According to PBEsol, rock-salt HoAs (remark: not the ground state) has a magnetic moment of 1.92 μB/atom.
At the PET-OMat-S (machine-learned potential) level, Ca3Ga8 (Immm) (+2% biaxial strain in the (001) plane, other dimensions held) shows an E$_{strain}$ of 5.755 meV/atom and an average of the two in-plane principal stresses (tension taken as positive) of 1.991 GPa.
At the HSE06@PBE level, PbB2SiO6 (R-3) shows a calculated E$_{g}$ (direct) of 6.127 eV.
At the SevenNet-0 (machine-learned potential) level, tetragonal Bi2 O6 Ru1 Ti1 (P4/mmm) shows a volume of 12.5 Å^3/atom.